First-principles data

Within LAK, Al7InSb7As (Cm) (remark: doubtful: it includes the strain energy of another functional's geometry) is found to have a mixing energy relative to In8Sb7As and Al8Sb7As in the Fmm2 structure of 3.452 meV atom⁻¹.